[r²SCAN+rVV10] fluorinated monoclinic ZrO2(-111), with 18.0 F per nm², etch step HBr(g) → Br (on 1 Zr) + H (on 1 O) (HBr splitting its H-Br bond, starting over Zr and O), in-plane cell area of 1.33 nm² (remark: a surface atom is also pulled from its site; the surface is metastable, as it has a lower form): change in outward dipole moment per cell from the initial surface to the adsorbed products = 0.03 e Å
[r²SCAN+rVV10] amorphous Al₂O₃ with 7.2 F atoms/nm², surface Al atom (bonded to F and 4 O, and to P of the adsorbate; 1.8 Å below the adsorbate-free surface's top heavy atom) beside intact adsorbed PH3, θ = 0.90 nm⁻² (remark: one small patch, and a learned potential made the glass; the surface is metastable, as it has a lower form): bond distance R(Al–F) = 1.83 Å, shortest Al–O bond length = 1.83 Å, longest Al-O bond distance = 2.05 Å, substrate–adsorbate bond distance d(Al–P) = 2.54 Å
[LAK on r²SCAN geometries] a-InGaZnO₄ at a low density of 5.53 g/cm³, O atom (bonded to 1 Ga and 2 Zn; 2.84 Å from the defect) at interstitial H (charge -1; as H on metal; nearest metals Ga at 1.6 Å, Zn at 1.7 Å, Ga at 3.1 Å, Ga at 3.1 Å and Ga at 3.1 Å) (remark: such values missed their lab check; a learned potential made the glass; usually not the lowest form at this charge): ¹⁷O C_Q = 4.28 MHz
[optB88-vdW//rev-vdW-DF2] the reaction Mo(CH2CHCHCH2)3(g) + 3/2 (CH3)2NNH2(g) → Mo(s) + 3/2 CH3NCH2(g) + 21/4 C2H4(g) + 3/2 HCN(g) (remark: this method missed its lab check, putting depositions too far uphill): E_elec(products) − E_elec(reactants) = 2.53 eV, reaction Gibbs energy at 200 °C with all gaseous species at partial pressures of 1 bar = -2.76 eV, reaction Gibbs energy at 300 °C with all gaseous species at partial pressures of 1 bar = -3.76 eV, reaction Gibbs energy at 400 °C with all gaseous species at partial pressures of 1 bar = -4.74 eV
[LDA] wurtzite AlN with a B cation site fraction of 25% and every dopant column along c fully occupied, unstrained Al₃₆B₁₂N₄₈ supercell: basal-plane static dielectric constant at fixed strain = 8.88, static dielectric constant along c at fixed strain = 10.07
[r²SCAN+rVV10] zinc blende GaN with Mg on 6.25% of the cation sites and compensating vacancies on 2.08% of the N sites, stress-free, one quasi-random Ga45Mg3N47 cell: average QTAIM atomic charge of Ga = 1.64 e, average QTAIM atomic charge of Mg = 1.67 e, average QTAIM atomic charge of N = -1.68 e
[r²SCAN] m-HfO₂, interstitial Li atom, M_tot = 1 μ_B at q = 0, M_tot = 0 μ_B at q = -1 (remark: one charge is never the lowest (negative U); one charge would lose its carrier to a band): total mass-weighted distortion ΔQ (0/-1) = 2.30 amu^½ Å, largest shift in atomic position between the relaxed 0 and -1 charge states = 0.13 Å
[PBEsol + Boltzmann transport with a constant relaxation time] LaPt₄Ge₁₂ (No. 204), crystal structure from r2SCAN (remark: the same calculation in r2SCAN missed its lab check on Hall coefficients for a constant mean free path): ordinary low-field Hall coefficient RH at 295 K (negative for electrons) = 1.32 ×10⁻¹⁰ m³/C
[B2GP-PLYP-D3(BJ)//ωB97X-D3(BJ)] gaseous CuH2, name: copper dihydride (remark: not checked against measurements; the double hybrid and the other functionals disagree): adiabatic IP (cation undergoes rearrangement) = 5.95 eV, vertical electron affinity = 2.29 eV, adiabatic electron affinity Eea = 3.16 eV
[r²SCAN ΔSCF] bixbyite In2O3 (Ia-3), Ca on In's site, charge -1, on the In site with 6 O at 2.18 Å, atom: O with 3 In at 2.09 to 2.20 Å and 1 Ca at 2.31 Å, 2.3 Å from the defect (remark: such values missed their lab check): O 1s core-level shift (CLS) referenced to the ideal bulk crystal = -0.68 eV, initial-state O 1s binding-energy shift with respect to the pristine crystal = -0.80 eV, screening contribution to the O 1s binding-energy shift with respect to the pristine crystal = 0.12 eV
[scalar-relativistic PBE0] an isolated pair of neutral Be and O atoms, lowest electronic state found, head-on collision, by centre-of-mass energy (remark: not checked against measurements): closest-approach distance at 1 eV = 0.989 Å, closest-approach distance at 3 eV = 0.952 Å, closest-approach distance at 10 eV = 0.863 Å, closest-approach distance at 30 eV = 0.725 Å, closest-approach distance at 100 eV = 0.4998 Å, closest-approach distance at 300 eV = 0.3169 Å
[r²SCAN-D4//ωB97X-D3(BJ)] gas-phase dissociative ionization e⁻ + AlH3(OMe2) → AlH3⁺ + Me2O + 2 e⁻ (remark: not checked against measurements): thermochemical reaction threshold ΔE(0 K) = 11.17 eV
[scalar-relativistic r²SCAN] an isolated pair of neutral B and Sr atoms, lowest electronic state found, classical scattering by the repulsive part of the potential, by centre-of-mass energy (remark: not checked against measurements): elastic momentum-transfer cross section Qm at 100 eV = 2.52 Å², elastic momentum-transfer cross section Qm at 300 eV = 1.36 Å², elastic momentum-transfer cross section Qm at 1000 eV = 0.590 Å², elastic momentum-transfer cross section Qm at 3000 eV = 0.242 Å²
[B2GP-PLYP-D3(BJ)//ωB97X-D3(BJ)] gas-phase dissociative electron attachment e⁻ + GeMe3(OCH2CF3) → GeMe3 + OCH2CF3⁻ (remark: not checked against measurements): thermochemical reaction threshold ΔE(0 K) = 1.76 eV
[rev-vdW-DF2] Si(001)-2×1 with all other surface sites capped by H, band of the rock of SiH3 bonded to Ge (2 modes per cell) at the reacting site after the step SiH4(g) → SiH3* + H* (at the two atoms of one dimer (bare Ge and bare Ge)), simulation cell of 2.4 nm² (remark: not checked against measurements; the product may have lower forms): infrared intensity I⊥ (per cell, field perpendicular to the surface plane) = 1.0 km/mol
[LAK ΔSCF on r²SCAN geometries] amorphous oxide with a metal composition of In:Ga:Zn = 4:1:1, Zn atom (neighbours O at 1.89, 1.99 and 2.11 Å; H at 1.66 Å; nearest metal Ga at 2.74 Å; 1.66 Å from the defect) at interstitial H (charge -1; as H on metal; nearest metals Zn at 1.7 Å, In at 2.1 Å, Ga at 2.2 Å, In at 3.2 Å and In at 3.7 Å) (remark: not checked against measurements; a learned potential made the glass; usually not the lowest form at this charge; includes a lasting rearrangement of the glass; without the cell's charged background, about 0.2 eV higher per unit of positive charge): Zn 2p BE shift vs. mean Zn BE of the defect-free film = 0.08 eV
[ωB97M-V without VV10//ωB97X-D3(BJ)] gaseous ZnMeI, name: iodo(methyl)zinc: dipole moment = 2.08 D
[r²SCAN+rVV10] (0001) face of beta-Si₃N₄ carrying 6.0 OH and 6.0 NH groups per square nanometer, etch step (*N)2(*NH)Si(OH) + HCl(g) → (*N)2SiCl(OH)···*NH2 (HCl adding across the Si-N back bond (to *NH)), in-plane cell area of 1.50 nm² (remark: the surface is metastable, as it has a lower form): zero-point energy correction to the adsorption energy prior to reaction = 0.05 eV
[LAK on r²SCAN geometries] InGaZnO4 (R3m) with Hf on 11.1% of the In sites (1.4×10²¹ cm⁻³), crystal with Ga and Zn in separate layers, periodic array of neutral dopants, at the undoped r2SCAN lattice, site symmetry m, no spin-orbit coupling (remark: not checked against measurements; another form is close in energy, and other methods may prefer it): number of conduction-band electrons per donor = 1
[PBEsol on rescaled r²SCAN geometries] PtAl (P213), free-standing 0.69 nm thick (110) film, 12 atomic layers, both faces Al-terminated and cut 0.65 Å above the next Al/Pt layer, 300 K, current along [1-10] (remark: not checked against measurements): width-normalized ballistic conductance at ΔEF = -0.2 eV = 5.02 G₀/nm, width-normalized ballistic conductance at ΔEF = -0.1 eV = 4.41 G₀/nm, width-normalized ballistic conductance at ΔEF = +0.1 eV = 4.82 G₀/nm, width-normalized ballistic conductance at ΔEF = +0.2 eV = 4.51 G₀/nm
[ωB97M-V/SMD//B3LYP-D4] second transition state in the aqueous cleavage of the Si-O bond of Si(NHSiH3)(OSiH3)(OH)-OSiH3 (a cluster model of silicon oxynitride) by F⁻, 3 further explicit waters, etchant at 1 mol/L, associative path; at this point: Si-O breaks: Wiberg bond index (WBI) for the Si-O bond to the departing group = 0.17, IAO atomic charge at the Si centre = 1.89 e, IAO charge on the leaving O = -1.03 e
[rev-vdW-DF2] solid Ti2(C10H15N)2(NMe2)4 (C10H15N has SMILES [N-2]C12CC3CC(CC(C3)C1)C2), molecular crystal, space group P21/c, Z = 2 in the primitive cell: average length of the Ti–N bonds = 1.928 Å, mean bridged Ti-Ti distance = 2.807 Å, shortest intermolecular d(H···H) = 2.19 Å, shortest intermolecular C···H distance = 2.89 Å, shortest intermolecular d(C···C) = 3.62 Å
[HSE06] cubic Y₂O₃, N incorporated on the O sublattice, charge 0, spin 1/2, about C1 symmetry, nucleus: O with 4 Y at 2.22 to 2.34 Å, 4.6 Å from the atom with the most spin: p-orbital spin population in the atom's PAW sphere = 0.013 electrons
[harmonic transition-state theory on optB88-vdW//rev-vdW-DF2] dissociation of adsorbed CH₃CH₂CH₂N(CH₃)CH₃ into adsorbed CH₃CHCH₂N(CH₃)CH₃ and H on the Ni/Si-terminated NiSi(111) surface (remark: the same calculation in rev-vdW-DF2 missed its lab check on barriers): log10 of the forward rate constant in s⁻¹ at 200 °C = -0.6, log10 of the forward rate constant in s⁻¹ at 300 °C = 1.6, log10 of the forward rate constant in s⁻¹ at 400 °C = 3.2, log10 of the reverse rate constant in s⁻¹ at 300 °C, per site at unit coverages = -3.2, log10 of the reaction probability per incident gas molecule at 300 °C = -4.1
[r²SCAN] Ta solute at the CSL-matched Cu(111)‖Ru(0001) interface, areal solute density 1/0.72 nm⁻², commensurate 13:12 surface cells, θ = 16.1°, ε(Ru) = -2.7%, -2.7% (remark: this method missed its lab check; an idealized interface, with no sites tried inside the Ru; the conductor would break within itself first): change in Griffith work of interfacial separation per solute atom (Rice-Wang, negative if embrittling), solute on the ruthenium fracture surface = 0.71 eV, change in the Griffith work of interfacial separation due to the solute (solute on the Ru fracture surface) = 0.16 J/m²
[r²SCAN with a full core hole] amorphous oxide with a metal composition of In:Ga:Zn = 1:1:4, O atom (neighbours Ga at 1.85 Å (which has 4 O), Zn at 2.01 Å (4 O), Zn at 2.01 Å (5 O), Zn at 2.03 Å (4 O)), sample 4, generated by quenching, no defect introduced, smeared by 1 eV, energy axis anchored to the peak position measured for ZnO (remark: such values missed their lab check; a learned potential made the glass): leading-edge position of the O K-edge XAS at σ_abs = 0.25 Mb = 532.52 eV, centre of gravity of the oxygen K-edge X-ray absorption spectrum over 528–548 eV = 538.64 eV, 1st peak energy in O K-XANES (of 2 peaks) = 534.8 eV, O K-edge XAS peak position (peak 2 of 2) = 536.9 eV
[rev-vdW-DF2] CH2CHCHCHO adsorbed on Ru(0001): shortest C–Ru bond length between adsorbate and surface = 2.17 Å, shortest O–Ru bond length between adsorbate and surface = 2.06 Å, longest C-C bond length in the adsorbate = 1.45 Å, d_C–O of the adsorbed species = 1.31 Å
[r²SCAN-D4//ωB97X-D3(BJ)] gas-phase dissociative electron attachment e⁻ + AlCpH2 → AlH2⁻ + Cp (remark: not checked against measurements): thermochemical reaction threshold ΔE(0 K) = 2.32 eV
[DD-PBE0 on HSE06 geometries] low quartz (SiO₂), complex formed by a Si monovacancy and an interstitial H atom, charge +1, spin 1, about C1 symmetry, nucleus: O with 1 O at 1.21 Å, part of the defect and with the most spin: isotropic ¹⁷O hyperfine constant A_iso = -52.8 MHz, ¹⁷O dipolar hyperfine coupling T (A∥ = a_iso + 2T) = 49.1 MHz, quadrupolar coupling constant χ of oxygen-17 = -8.34 MHz, Voronoi spin population of the atom = 1.027 electrons
[HSE06] zinc-blende GaP (F-43m), interstitial P, in its lowest form at each charge (remark: it may have changed its form; a charge isn't stable at this strain; not checked against measurements): strain-induced change in formation energy of the defect in charge state 0, most favourable orientation, (001) biaxial strain of +2% = -399 meV
[LDA] α-PbO2-type TiO2 with 2 Sr for Ti and 2 O vacancies in 8 formula units, lowest arrangement found, stress-free (remark: the same calculation in r2SCAN+rVV10 missed its lab check; the rutile cell is probably only metastable; the rutile cell is partly reconstructed; functionals give different forms of the rutile cell; the α-PbO2-type cell is probably only metastable; the α-PbO2-type cell is partly reconstructed; these methods wrongly put other TiO2 phases below rutile; the α-PbO2-type cell's phonons weren't tested): energy relative to rutile = 55.7 meV per formula unit
[PBE0-D3(BJ)//ωB97X-D3(BJ)] the gas-phase dissociative electron attachment e⁻ + Zn(vinyl)2 → Zn(vinyl) + C2H3⁻ (remark: not checked against measurements): thermochemical reaction threshold ΔE(0 K) = 2.86 eV